Within DFT (r2SCAN), Cl diffusion in fcc Rh along the Σ3 (112) symmetric tilt grain boundary with tilt axis [1-10] (remark: this method missed its lab check; may depend on the cell's width) is found to have a migration barrier of the Cl interstitial or interstitialcy (along [11-1]) of 2.34 eV. Within DFT (r2SCAN), Cl diffusion along the Σ13 (510)[001] symmetric tilt grain boundary in bcc Mo (remark: this method missed its lab check; may depend on the cell's width) is found to have a migration barrier of the Cl interstitial or interstitialcy (along [1-50]) of 3.10 eV.